Simulation summary

r²SCAN+SOC run on CsCl-type MgSc, Cu on the Mg site (CuMg), 1 out of 16 (remark: doubtful: it includes the strain energy of another functional's geometry) finished: ΔE_sub = -0.1 eV
DFT (PBE) run on La1 Na1 O1 Se1 (space group R3m), I on the Se site (ISe), 1 out of 13 finished: ΔE_sub = 1.4 eV
SevenNet-l3i5 (machine-learned potential) run on Ca1 F6 Sn1 (space group R-3), In on the Sn site (InSn), 1 out of 4 finished: ΔE_sub = 2.4 eV
r²SCAN+D3(BJ) run on WSSe (space group P-6m2), Br substituting for Se (site 2 of 2), 1 in 16 finished: ΔE_sub = 1.3 eV
vdW-DF2 run on Hg1 S3 Zn2 (space group P3m1), Se on the S site (SeS) (site 5 of 6), 1 out of 18 (remark: doubtful: it includes the strain energy of another functional's geometry) finished: ΔE_sub = 0.7 eV
PET-MAD-S 1.6 (machine-learned potential) run on ZrMo2 (space group I41/amd), Hf substituting for Zr, under -0.8% of biaxial strain in the (001) plane, 1 in 8 finished: ΔE_sub = -0.1 eV
DFT-LDA run on InAlN2 (space group P3m1), Mg substituting for Al, 1 in 9 (remark: doubtful: it includes the strain energy of another functional's geometry) finished: ΔE_sub = 2.3 eV
rev-vdW-DF2 run on Mo4 S1 Se7 (space group Pm), Cl on the Se site (ClSe) (site 5 of 7), 1 out of 14 finished: ΔE_sub = 0.6 eV
DFT-LDA run on RuCuGa4 (space group Pmmm), Mo substituting for Ru, 1 in 4 finished: ΔE_sub = 1.3 eV
DFT (r2SCAN) run on Rh1 Zr2 (space group I4/mcm), Ni on the Rh site (NiRh), 1 out of 8 finished: ΔE_sub = 0.8 eV
DFT (r2SCAN) run on Ge1 Hf1 Si3 Ti1 (space group Cm), Mo on the Ti site (MoTi) (site 1 of 2), 1 out of 4 finished: ΔE_sub = 1.6 eV
DFT (r2SCAN) run on O4 Sn1 Ti1 (space group Cmmm), vanadium on the Ti site, 1 out of 4 (remark: doubtful: it includes the strain energy of another functional's geometry) finished: ΔE_sub = 2.3 eV
SevenNet-l3i5 (machine-learned potential) run on Fe1 Ga1 (space group Pm-3m), Li on the Ga site (LiGa), 1 out of 16 finished: ΔE_sub = 1.0 eV
r²SCAN+D3(BJ) run on Mo1 S3 Se1 W1 (space group P3m1), Fe on the Mo site (FeMo), 1 out of 4 finished: ΔE_sub = 3.2 eV
PET-OMat-S (machine-learned potential) run on GaAlB2N4 (space group Cm), Mg substituting for Ga, 1 in 4 finished: ΔE_sub = 1.0 eV
SevenNet-0 (machine-learned potential) run on CdInAlO4 (space group Imma), Cu substituting for Cd, 1 in 4 finished: ΔE_sub = 1.6 eV
AM05 run on Ge5 Si3 Sn2 (space group Cm), Al on the Sn site (AlSn) (site 2 of 2), 1 out of 6 (remark: doubtful: it includes the strain energy of another functional's geometry) finished: ΔE_sub = 0.0 eV
DFT (r2SCAN) run on As1 Ga1 In1 Sb1 (space group R3m), Cd on the In site (CdIn), 1 out of 7 (remark: doubtful) finished: ΔE_sub = 0.5 eV
PET-OMat-S (machine-learned potential) run on bcc iron, Ni on a lattice site (NiFe), 1 out of 32 finished: ΔE_sub = 0.1 eV
DFT (PBEsol) run on C1 N1 Zr3 (space group R3c), O on the N site (ON), 1 out of 6 finished: ΔE_sub = -1.9 eV
PET-OMat-S (machine-learned potential) run on Mg1 O4 Si1 Zn1 (space group Imma), Al on the Si site (AlSi), 1 out of 8 finished: ΔE_sub = -0.4 eV
DFT-LDA run on Al1 Ga1 N2 (space group Pmn2_1), Sn on the Ga site (SnGa), 1 out of 8 (remark: doubtful: it includes the strain energy of another functional's geometry) finished: ΔE_sub = 3.6 eV
DFT (PBE) run on Cd1 Hg5 S5 Se1 (space group P3m1), P on the S site (PS) (site 3 of 5), 1 out of 15 (remark: doubtful: it includes the strain energy of another functional's geometry) finished: ΔE_sub = 1.4 eV
DFT (PBE) run on Co1 Ni2 Si6 (space group Immm), Al on the Si site (AlSi) (next to 2 Co and 2 Ni), 1 out of 24 (remark: doubtful: it includes the strain energy of another functional's geometry) finished: ΔE_sub = -0.4 eV